Hg₂In₄O₂SeS₄Cl₂ (space group No. 6) by Meep, on r2SCAN+rVV10 with the gap of HSE06 → wire-grid ER (193 nm) 47.4 dB, wire grid polariser transmission at 193 nm 27 %
spinel mercury indium sulfide by Meep, on r2SCAN+rVV10 with the gap of HSE06 → wire-grid ER (193 nm) 32.9 dB, wire grid polariser transmission at 193 nm 22 %
NaLiYScSeS₃ (space group No. 160), gap: G0W0, wavelength: 193, period: 100, width: 30, height: 150 by Meep, on r2SCAN with the gap of G0W0 from r2SCAN → wire-grid ER (193 nm) 38.8 dB, wire grid polariser transmission at 193 nm 26 %
CsGaSe₂ (space group No. 15) by Meep, on r2SCAN with the gap of HSE06 → wire-grid ER (193 nm) 31.4 dB, wire grid polariser transmission at 193 nm 27 %